Simulation summary

CuSe (F-43m) was studied in DFT-r2SCAN, where its mean interband ε2 from 800 to 2500 nm equals 10. Ti₆SiC₄ (No. 63) was studied in DFT-r2SCAN, where its mean interband ε2 from 800 to 2500 nm equals 26. Within r2SCAN+rVV10, Y₅AuTe₄ (No. 87) is found to have a mean interband ε2 from 800 to 2500 nm of 25. Within DFT-r2SCAN, Nb3CoB7 (Cmcm) is found to have a mean interband ε2 from 800 to 2500 nm of 51. La₂Mo₂Si₂C (No. 12) was studied in DFT-r2SCAN, where its mean interband ε2 from 800 to 2500 nm equals 28. Hf₄AlP (No. 124) was studied in DFT-r2SCAN, where its mean interband ε2 from 800 to 2500 nm equals 33. ThPt₂B₂C (No. 139) was studied in DFT-r2SCAN, where its mean interband ε2 from 800 to 2500 nm equals 19. La₃Ru₂Pd (No. 123) was studied in DFT-r2SCAN, where its mean interband ε2 from 800 to 2500 nm equals 37. Ti3TaC2As2 (P3m1) was studied in DFT-r2SCAN, where its mean interband ε2 from 800 to 2500 nm equals 32. CaIn₂ (No. 74) was studied in DFT-r2SCAN, where its mean interband ε2 from 800 to 2500 nm equals 32. La₂ZnSn₂ (No. 12) was studied in DFT-r2SCAN, where its mean interband ε2 from 800 to 2500 nm equals 26. CaMgAu₆ (No. 25) was studied in DFT-r2SCAN, where its mean interband ε2 from 800 to 2500 nm equals 44. Y₂ScPdO (No. 123) was studied in DFT-r2SCAN, where its mean interband ε2 from 800 to 2500 nm equals 20. Within DFT-r2SCAN, Ti₂SiP₃ (No. 115) is found to have a mean interband ε2 from 800 to 2500 nm of 17. Within DFT-r2SCAN, Mg₂Ir₂Ge (No. 127) is found to have a mean interband ε2 from 800 to 2500 nm of 9.9. Sc₈P₄S₃ (No. 12) was studied in DFT-r2SCAN, where its mean interband ε2 from 800 to 2500 nm equals 18. Within DFT-r2SCAN, ZrMnCo₂Ir₂Al₂ (No. 115) is found to have a mean interband ε2 from 800 to 2500 nm of 19. Rh₄Pt₄In (No. 139) was studied in DFT-r2SCAN, where its mean interband ε2 from 800 to 2500 nm equals 67. Within DFT-r2SCAN, Ti₅CuBi₃ (No. 193) is found to have a mean interband ε2 from 800 to 2500 nm of 35. Ba₄Bi₃ZnO₁₂ (No. 229) was studied in DFT-r2SCAN, where its mean interband ε2 from 800 to 2500 nm equals 0.38. Within DFT-r2SCAN, Zr₃Co₂IrGa₃ (No. 189) is found to have a mean interband ε2 from 800 to 2500 nm of 22. Within DFT-r2SCAN, Ti6CoTe2 (P-62m) is found to have a mean interband ε2 from 800 to 2500 nm of 39. Within DFT-r2SCAN, Pu₅Si₃ (No. 140) is found to have a mean interband ε2 from 800 to 2500 nm of 28. Within DFT-r2SCAN, PdCu₃Au₃ (No. 148) is found to have a mean interband ε2 from 800 to 2500 nm of 9.9. Zr₂MoIr (No. 123) was studied in DFT-r2SCAN, where its mean interband ε2 from 800 to 2500 nm equals 40. SrNi12B6 (R-3m) was studied in DFT-r2SCAN, where its mean interband ε2 from 800 to 2500 nm equals 42. Within DFT-r2SCAN, Mg₂Pd₈Ga (No. 12) is found to have a mean interband ε2 from 800 to 2500 nm of 40. Within DFT-r2SCAN, Ca₃Al₄Si₂ (No. 189) is found to have a mean interband ε2 from 800 to 2500 nm of 23. Mg₅Ge₂Bi₂ (No. 64) was studied in DFT-r2SCAN, where its mean interband ε2 from 800 to 2500 nm equals 27. CaNiRuGe₂ (No. 119) was studied in DFT-r2SCAN, where its mean interband ε2 from 800 to 2500 nm equals 24. Within DFT-r2SCAN, CaPd2Si (Pnma) is found to have a mean interband ε2 from 800 to 2500 nm of 27. Within DFT-r2SCAN, Y₂Rh₃Al (No. 166) is found to have a mean interband ε2 from 800 to 2500 nm of 31.